Crystal  Symmetry  System  Method  Remark  Result
the reaction CHCHC* → CHC* + CH* on Si-terminated IrSi(011) (axes b < a < c)  -  -  harmonic transition-state theory on RPBE//rev-vdW-DF2  the barrier may be far too high, as the path may not begin at the reactant's lowest pose  log10(k1/s⁻¹), forward step, T = 200 °C -6.6; log10(k1/s⁻¹), forward step, T = 300 °C -3.1; log10(k1/s⁻¹), forward step, T = 400 °C -0.7; log10 of the site-normalized backward rate constant in s⁻¹ at unit coverages, 300 °C 8.9
Mo at the (11-21)[1-100] symmetric tilt grain boundary of hcp Ru  -  solute swapped for a Ru atom 0.7 Å from the plane of the boundary, one per 0.84 nm² of boundary area  r2SCAN meta-GGA  this method missed its lab check  E_seg vs. substitutional solute in bulk Ru (E_seg < 0: segregation favored) -0.16 eV
unsupported 8-cation-layer ZrO2 (110) slab cleaved from the monoclinic P21/c phase  -  biaxially strained by -1.5%, no adsorbates  one-shot HSE06 on r2SCAN+rVV10 orbitals and geometries  not checked against measurements  surface energy (mean of both faces, relative to the equally strained crystal) 1.4 J m⁻²; energy with respect to strain-free monoclinic bulk (P21/c) 435.2 meV per cation; energy of the equally strained parent crystal relative to the unstrained bulk monoclinic (P21/c) phase 19.0 meV per cation
dizirconium silicide  I4/mcm, #140  r2SCAN-relaxed structure  LAK + Boltzmann transport with a constant mean free path  not checked against measurements  Δρ⊥/ρ0 (orbital, averaged over three axes, Bλ = 100 T·nm) 2.2 %; Δρ⊥/ρ0 (orbital, averaged over three axes, Bλ = 1000 T·nm) 67 %; longitudinal orbital MR (three-axis average, field × mean free path = 100 T nm) 0.82 %; longitudinal orbital MR (three-axis average, field × mean free path = 1000 T nm) 14 %